Computed values

| Crystal | Space group | experimental value | Theory | Remark | Formation energy [eV per atom] |
|---|---|---|---|---|---|
| ordered In$_{0.75}$Ga$_{0.25}$P$_{0.75}$Sb$_{0.25}$ | #6 | - | BEEF-vdW | - | -0.16 |
| Na2CdZn3AlGaO8 | P1 | - | GGA-PBEsol | - | -1.78 |
| CuGaAl | P4/nmm | - | r²SCAN | - | -0.16 |
| Al5Y | P4/mmm | - | r²SCAN+SOC | - | -0.13 |
| La$_2$Ag$_3$Si | #25 | - | HSE | - | -0.41 |
| K$_2$CdSnBi$_2$ | #156 | - | HSE | - | -0.27 |
| ordered Mg$_{0.5}$Zn$_{0.5}$SnO$_3$ | #44 | - | MS1 | - | -1.65 |
| Na$_2$LaBiS$_4$ | #10 | - | SevenNet-l3i5 (machine-learned potential) | - | -1.31 |
| NaAg$_3$HfS$_4$ | #215 | - | optB88-vdW | - | -0.88 |
| Mg$_2$ZnSTe$_2$ | #44 | - | PBEsol+D3(BJ) | - | -0.77 |
| TaAgNiCu | #119 | - | r²SCAN+rVV10 | - | 0.24 |
| Si3Ge | C2/m | - | GGA-PBEsol | - | 0.02 |
| HfNi6Al | P4/mmm | - | PET-OMat-S (machine-learned potential) | - | -0.49 |
| tantalum diboride | #59 | TaB2 (hexagonal, P6/mmm): formation enthalpy -209.2 kJ/mol (298 K) | HSE | doubtful: it includes the strain energy of another functional's geometry | -0.34 |
| BaAuO2 | C2/m | - | PBEsol+D3 | - | -1.62 |
| La$_2$Rh$_2$AlSi | #99 | - | PET-OMat-S (machine-learned potential) | - | -0.85 |
| MgIr2 | Fd-3m | - | GGA-PBEsol | - | -0.13 |
| TaIrNiZn | I-4m2 | - | GGA-PBEsol | - | -0.42 |
| CrTi$_2$SiC$_4$ | #156 | - | DFT-LDA | doubtful: it includes the strain energy of another functional's geometry | 0.08 |
| InGa$_2$BP$_4$ | #8 | - | HSE | - | -0.25 |
| SrN3Cl | P21/m | - | SevenNet-0 (machine-learned potential) | - | -0.95 |
| Fe$_3$GaSb$_2$ | #191 | - | MACE-MPA-0 (machine-learned potential) | - | 0.03 |
| Ni$_2$MgSb | #225 | - | GGA-PBEsol | - | -0.25 |
| Zr$_2$Ir | #140 | - | HSE | - | -0.78 |
| ordered SrHgP$_{0.5}$As$_{0.5}$ | #187 | - | PET-OMat-S (machine-learned potential) | - | -0.56 |
| TlMgInCl$_6$ | #149 | - | vdW-DF2 | - | -1.60 |
| ordered PbGe$_{0.5}$Si$_{3.5}$ | #160 | - | SCAN+rVV10 | doubtful: it includes the strain energy of another functional's geometry | 0.26 |
| ScPdAg | P63/mmc | - | DFT-LDA | - | -0.60 |
| TiTa$_4$ | #166 | - | PET-OMat-S (machine-learned potential) | - | 0.04 |
| CsClF$_6$ | #148 | - | DFT-LDA | - | -1.59 |
| Li$_5$NbO$_5$ | #12 | - | r²SCAN | - | -2.45 |
| ruthenium aluminide | #141 | RuAl (Pm-3m): formation enthalpy -120 kJ/mol | r²SCAN+SOC | - | -0.37 |